First-principles data

When ScPo (P63/mmc) is calculated with PBEsol+SOC (remark: doubtful), the mean Fermi velocity is 2.776 10⁵ m/s.

When C5CrSi2Ti2 (P3m1, trigonal) is calculated with DFT (PBEsol), the reflectance at 589 nm is 38.32 %, the refractive index at 589 nm is 3.622, the extinction coefficient at 589 nm is 1.458, the refractive index at 193 nm is 1.897 and the extinction coefficient at 193 nm is 1.903.